r2SCAN gives GaSb:Sn (F-43m, N_Sn = 5.5×10²⁰ cm⁻³, 3.12% of Ga sites) (neutral dopant in a periodic supercell, lattice parameters fixed at undoped r2SCAN+rVV10 values, -43m site symmetry) (remark: not checked against measurements) a mean bond distance between the tin atom and its first neighbours of 2.806 Å, a shift of Sn away from its nominal lattice site of 0.00 Å and a mean nearest-neighbour distance at the substitution site in the pristine host of 2.643 Å.
r2SCAN gives AlP:Sn (F-43m, N_Sn = 3.8×10²⁰ cm⁻³, 1.56% of Al sites) (neutral dopants in a periodic supercell, lattice constants fixed at the undoped r2SCAN values, -43m site symmetry) (remark: not checked against measurements) a mean bond distance between the tin atom and its first neighbours of 2.505 Å, a shift of Sn away from its nominal lattice site of 0.00 Å and a mean nearest-neighbour distance at the substitution site in the pristine host of 2.372 Å.